DFT results

Mn2Ni2BiAs (I-42d)
functional: r²SCAN
mass per unit volume: 8.52 g/cm3
signed distance to the hull of all other phases (positive above): 79 meV atom⁻¹
cohesive energy E_c: 3.71 eV/atom
electronic density of states at the Fermi level N(E_F): 0.32 per eV per atom

NdNi2Si2 (I4/mmm)
functional: r²SCAN
G: 75.2 GPa
E: 191 GPa

BaHgO₂ (#162)
functional: HSEsol
net magnetic moment μ: 0.0 μB/atom

Ta₃OsB₃ (#63), no spin
functional: r²SCAN
E_form: -0.7 eV/atom

Lu₃PS₃ (#221)
functional: r²SCAN
net magnetic moment μ: 0.0 μB/atom

TlSe (#225)
functional: r2SCAN+rVV10
theoretical band gap: 0.0 eV
experimental value: TlSe (tetragonal, I4/mcm): band gap = 0.73 eV (single crystal, indirect, optical absorption)

SrCoPd4 (Cmmm)
functional: r²SCAN
remark: the magnetic order is undecided
site magnetic moment (max.): 2.31 μ_B
magnetic polarization J: 0.31 T
spin polarization ratio at the Fermi energy (absolute value): 55 %
energy of the lowest non-ferromagnetic order relative to the ferromagnetic state: 2 meV per magnetic atom

La₃Ni₃SiP₂ (#63)
functional: GGA-PBE
net magnetic moment μ: 0.0 μB/atom